hybrid DFT (HSE06) predicts that PbBeZn2Se4 [P3m1] has a calculated smallest direct gap of 1.894 eV and a hole mass (harmonic mean over directions) of 0.448 m_e.

hybrid DFT (HSE06) predicts that BAl4P4As [R3m] has a calculated band gap of 1.51 eV.